At the mTASK level, the (010) facet of MgNi2As in #63 (t_film = 9.6 Å) shows a calculated bandgap energy of 0.00 eV.
According to r2SCAN+SOC, Cs2TcBr6 in #225 (remark: doubtful: it includes the strain energy of another functional's geometry) has an E_form of -1.32 eV per atom.
According to EAM (force field), the (001) facet of Co2Pd3Ni4 in #12 (t_film = 11.0 Å) has an E_surf of 1.75 J m-2.
At the MVS level, a (111)-oriented film of YbSn3 (approximately 11 Å thick) (remark: 4f levels left out) shows a calculated bandgap energy of 0.00 eV.
According to vdW-DF-C09, Ti substituting for Ca in Ca2IrPt3Si4 in C222 (1 in 6) (remark: doubtful: it includes the strain energy of another functional's geometry) has an energy of substitution of 1.75 eV.
At the mBEEF level, Ca substituting for Bi in GeBi2Te4 in R-3m (1 in 8) (remark: doubtful: it includes the strain energy of another functional's geometry) shows an energy of substitution of -2.35 eV.
According to r2SCAN+D3(BJ)-ATM, the (110) facet of BiAlTe3 in #11 (t_film = 11.1 Å) has an electron affinity χ of 4.22 eV.
According to LAK, YCuSnS3 in #40 (remark: doubtful: it includes the strain energy of another functional's geometry) has an E_form of -1.24 eV per atom.
According to PBEsol, the (110) facet of VRuCoGa in #99 (t_film = 8.4 Å) has a density of states within about 0.2 eV of the Fermi energy of 0.567 states/eV per atom, a maximum site-projected spin moment of 0.000 μB and a spin polarization near the Fermi level of 0.76 %.
At the r2SCAN level, Au_Pd (next to 6 Ni and 6 Pd) in Co7Pd2Ni5 in #156 (25% Au-doped) shows a density of states within about 0.4 eV of the Fermi energy of 0.973 states/eV per atom, a spin polarization near the Fermi level of -70.36 %, a net spin magnetic moment per cell of 33.87 μB and a maximum site-projected spin moment of 2.006 μB.
According to LDA, Na_K in orthorhombic KNbO3 (1 of 6 replaced) (remark: doubtful: it includes the strain energy of another functional's geometry) has an energy of substitution of 0.57 eV.
According to r2SCAN, a vanadium-on-cobalt substitution in cubic Laves phase TaCo2 (1 of 16 replaced) has an energy of substitution of -0.22 eV.
At the LDA level, the (010) facet of Sc2S3 in #70 (t_film = 10.3 Å) shows an electron affinity χ of 4.76 eV.
According to optPBE-vdW, neutral v_In in Ti5InGa2 in #140 (32-atom cell, μ_i = μ_i(pure element)) (remark: doubtful: it includes the strain energy of another functional's geometry) has a ΔE_f of 1.86 eV.
According to PET-OMat-S (machine-learned potential), WNi12Zn3 in #123 has an E_form of -0.13 eV per atom.
According to r2SCAN, W3Pt in #223 has an E_form of 0.04 eV per atom.